gas-phase reaction Ag(EtCp) → Ag + EtCp / PBE0-D3(BJ) (remark: not checked against measurements) / bond dissociation enthalpy at 298 K: 132.0 kJ/mol / entropy of reaction at 298 K and 1 bar: 121 J/(mol K)